DFT results

NaSn(CO$_3$)(PO$_4$) (space group P2$_1$/m)
functional: r²SCAN
V$_{zz}$(C): 2.68 ×10²¹ V/m²
η$_Q$(C): 0.68
V$_{zz}$(P): 0.25 ×10²¹ V/m²
η$_Q$(P): 0.34

Rb$_2$KUTe$_4$ (space group P2/m)
functional: r²SCAN+rVV10
V$_{zz}$(K): -0.93 ×10²¹ V/m²
η$_Q$(K): 0.79
K quadrupolar coupling magnitude: 1.36 MHz
highest-frequency K NQR line: 0.749 MHz